Computed values

formula  space group  functional  remark  net magnetization [Bohr magnetons per atom]
Cl<sub>2</sub>MoPo  Cm, monoclinic  r2SCAN+U+rVV10  -  0.0
BaCrO<sub>4</sub>  P2<sub>1</sub>/m, monoclinic  PBE  -  0.0
Ba<sub>2</sub>CaHgO<sub>4</sub>  P4/mmm, tetragonal  r2SCAN  -  0.0
CrF<sub>8</sub>Ta  C2/c, monoclinic  r2SCAN+U  the magnetic order is undecided  0.3
GeLaMn  P4/nmm, tetragonal  PBE  -  0.0
Br<sub>2</sub>Mn  Pn-3m, cubic  r2SCAN+U+rVV10  -  0.0
B<sub>2</sub>MoTa<sub>2</sub>  P4/mbm, tetragonal  PBE  -  0.0
Cd<sub>2</sub>Ni<sub>3</sub>S<sub>2</sub>  R-3m, rhombohedral  r2SCAN  -  0.0
BaO<sub>4</sub>Ru  I4<sub>1</sub>/a, tetragonal  r2SCAN+rVV10  -  0.0
CsAuGa  Cmce  r2SCAN  -  0.0
Ba3Ru4As4  I-43m  PBE  -  0.0
Mn<sub>2</sub>O<sub>4</sub>Sr  Ama2, orthorhombic  r2SCAN+U  -  0.0
GaLuO<sub>3</sub>  P6<sub>3</sub>/mmc, hexagonal  HSE06  -  0.0
CoNiO<sub>3</sub>  R3, rhombohedral  r2SCAN+rVV10  -  0.2
Al<sub>2</sub>CrO<sub>4</sub>  Imma, orthorhombic  r2SCAN+U+rVV10  -  0.0
B<sub>3</sub>Be<sub>4</sub>LiN<sub>6</sub>  P-3m1, trigonal  r2SCAN  -  0.0
Hg<sub>2</sub>P<sub>2</sub>Se<sub>6</sub>  C2/c, monoclinic  HSE06+D3  -  0.0
Hf<sub>2</sub>LuO<sub>8</sub>Ta  I-42m, tetragonal  r2SCAN  -  0.0
Rb2CuP3S9  P-1  HSEsol  -  0.0
CuGeLi  F-43m, cubic  r2SCAN  -  0.0
MnO<sub>3</sub>Pb  Pnma, orthorhombic  r2SCAN+U  -  0.0
BeScGaS4  Pnma  r2SCANh  -  0.0
AlLiTe<sub>2</sub>  Pna2<sub>1</sub>, orthorhombic  HSE06  -  0.0
CaMoN<sub>2</sub>  P6<sub>3</sub>mc, hexagonal  r2SCAN  -  0.0
Br<sub>6</sub>CsGe<sub>2</sub>Tl  R3m, rhombohedral  HSEsol  -  0.0
Ba2FeWO6  P4mm  HSE06  -  0.0
BeO<sub>3</sub>Si  Cmce, orthorhombic  r2SCAN  -  0.0
Al<sub>2</sub>KPS<sub>6</sub>  I422, tetragonal  r2SCAN  -  0.0
K<sub>2</sub>S<sub>3</sub>Ti  C2/m, monoclinic  r2SCAN  -  0.0
As<sub>2</sub>KMg<sub>4</sub>P  R-3m, rhombohedral  r2SCAN+rVV10  -  0.0
KMn4AsSe3  Amm2  r2SCAN+rVV10  -  0.0
CdTe  I4/mmm, tetragonal  PBE  -  0.0